{"formula": "rhombohedral Ca3SiO5", "xc": "r2SCAN", "formation energy [eV per atom]": -3.25, "experiment": "formation enthalpy -2929 kJ/mol (hatrurite, 298 K)"}
{"formula": "In3Ga4P5As2", "sg": "Cm", "xc": "PET-OMat-S (machine-learned potential)", "formation energy [eV per atom]": -0.30}
{"formula": "α-SnO", "xc": "r2SCAN+rVV10", "formation energy [eV per atom]": -1.45, "experiment": "formation enthalpy -286.8 kJ/mol"}
{"formula": "ThTe3", "sg": "P21/m", "xc": "SevenNet-l3i5+D3(BJ) (machine-learned potential)", "formation energy [eV per atom]": -0.95}
{"formula": "Hf2Ti2NbN5", "sg": "Imm2, #44", "xc": "r2SCAN+rVV10", "remark": "doubtful: it includes the strain energy of another functional's geometry", "formation energy [eV per atom]": -1.86}
{"formula": "CsKAs2F12", "sg": "P-1", "xc": "PBEsol", "formation energy [eV per atom]": -2.47}
{"formula": "LuB2C2", "sg": "P4/mbm, #127", "xc": "PBEsol", "formation energy [eV per atom]": -0.44}
{"formula": "CaPd2As2", "sg": "I4/mmm, #139", "xc": "LDA", "remark": "doubtful: it includes the strain energy of another functional's geometry", "formation energy [eV per atom]": -0.77}
{"formula": "Ti4Ru2C3N3", "sg": "Pm, #6", "xc": "PET-MAD-S 1.6 (machine-learned potential)", "formation energy [eV per atom]": -0.81}
{"formula": "MgCdZnO3", "sg": "P3m1, #156", "xc": "PBE", "formation energy [eV per atom]": -1.62}
{"formula": "Mo2Te3S", "sg": "Cm, #8", "xc": "LDA", "remark": "doubtful: it includes the strain energy of another functional's geometry", "formation energy [eV per atom]": -0.40}
{"formula": "SnGeSi6O16", "sg": "C2/m, #12", "xc": "revPBE", "remark": "doubtful: it includes the strain energy of another functional's geometry", "formation energy [eV per atom]": -2.08}